the oxidative reaction of CH3C(O)OOH with the Ge–Ge linkage of Ge(GeH₃)₂F–GeH₃ (a molecular model of germanium) in aqueous medium (one-step oxidation pathway at c_etchant = 1 M, model with 3 additional explicit H₂O) was studied in r2SCAN-D4/SMD//B3LYP-D4 (remark: this method missed its lab check; ωB97M-V's barriers for Ge and SiGe are far above those from measured etch rates), where its overall free-energy barrier ΔG‡ (25 °C, largest climb from the reactants or any earlier minimum) equals 77.5 kJ mol⁻¹ and its base-10 logarithm of the per-bond Eyring rate in s⁻¹ at 25 °C and an etchant concentration of 1 mol L⁻¹ equals -0.8.

Within r2SCAN on r2SCAN+rVV10 geometries, an F atom (bonded to 3 Mo of the surface; one of 2 alike) of reacted MoF6 (split into F4Mo (on Mo) and 2 × F (on Mo)) on pristine molybdenum (110) substrate (θ = 0.89 nm⁻²) (remark: other products may be lower) is found to have a Bader atomic charge q(F) in the electronic ground state of -0.75 e, a final-state Bader charge of F, including the core-hole charge of -0.08 e and a Bader electrons gained by the adsorbate upon core-hole creation (overestimates the charge transfer) of 0.37.